Simulation summary

[LAK + Boltzmann transport with a constant mean free path] cubic MgAg₂In (Fm3̄m, no. 225), geometry optimized at the r²SCAN level (remark: the same calculation in r2SCAN missed its lab check; the lattice has imaginary phonons at 295 K in one or more functionals): ordinary weak-field Hall coefficient at 295 K (negative if electron-like) = 2.44 ×10⁻¹⁰ m³/C
[r2SCAN + Boltzmann transport with a constant relaxation time] orthorhombic Mg₂Ru₅B₄ (Pbam, no. 55), DFT-r2SCAN optimised structure, c0 < a0 < b0 (remark: this method missed its lab check on Hall coefficients for a constant mean free path; a component's sign depends on the scattering that is assumed; so anisotropic that a polycrystal's value can lie far from the mean): ordinary weak-field Hall coefficient at 295 K (negative if electron-like) (field along a) = 4.16 ×10⁻¹⁰ m³/C, ordinary weak-field Hall coefficient at 295 K (negative if electron-like) (field along b) = 5.01 ×10⁻¹⁰ m³/C, ordinary weak-field Hall coefficient at 295 K (negative if electron-like) (field along c) = 2.33 ×10⁻¹⁰ m³/C, ordinary weak-field Hall coefficient at 295 K (negative if electron-like) (averaged over directions) = 3.83 ×10⁻¹⁰ m³/C